Simulation summary

r2SCAN+rVV10//rev-vdW-DF2 gives the reaction CH3OH* + Cl* → CH3O* + HCl* on Rh(100) (remark: the same calculation in rev-vdW-DF2 missed its lab check; freeing the products takes more than this barrier; the path's real top is probably higher; only an estimate, as no saddle converged; a reactant or product has no intact minimum) an activation energy relative to the separately adsorbed reactants of 1.60 eV.